interstitial H at the coincidence interface of tetragonal MoSi2(110) with TiN(001), lowest-energy site, one solute atom per 1.06 nm², 6:12 surface unit cell match, twist angle 1.7°, TiN strain 2.7% and -3.8% by r2SCAN (remark: an idealized interface, with no sites tried inside the TiN) => smallest H-Mo spacing around the H solute 1.74 Å, smallest H-Si spacing around the H solute 1.89 Å, smallest H-Ti spacing around the H solute 1.96 Å, smallest H-N spacing around the H solute 2.05 Å, Bader charge of the H solute -0.47 e, V_Voronoi of the H solute 8.6 Å³
H at the Mo(110)/α-Al2O3(0001) coincidence interface with Al-terminated α-Al2O3, lowest-energy site, one solute atom per 0.77 nm², 11:4 surface unit cell match, twist angle 7.1°, Al2O3 strain 2.4% and -3.9% by r2SCAN (remark: an idealized interface, with no sites tried inside the Al2O3) => smallest H-Mo spacing around the H solute 1.90 Å, smallest H-Al spacing around the H solute 2.44 Å, smallest H-O spacing around the H solute 2.61 Å, Bader charge of the H solute -0.48 e, V_Voronoi of the H solute 12.0 Å³
H at the Σ11 (332)[1-10] symmetric tilt grain boundary in bcc Mo, most stable site, one solute atom per 0.93 nm² by r2SCAN => smallest H-Mo spacing around the H solute 1.98 Å, Bader charge of the H solute -0.48 e, V_Voronoi of the H solute 10.0 Å³
H segregated to the coincidence interface between Mo(001) and TiN(001), lowest-energy site, one solute atom per 0.79 nm², 8:9 surface unit cell match, twist angle 45°, TiN strain -0.7% and -0.7% by r2SCAN (remark: an idealized interface, with no sites tried inside the TiN) => smallest H-Mo spacing around the H solute 1.99 Å, smallest H-Ti spacing around the H solute 2.13 Å, Bader charge of the H solute -0.50 e, V_Voronoi of the H solute 9.9 Å³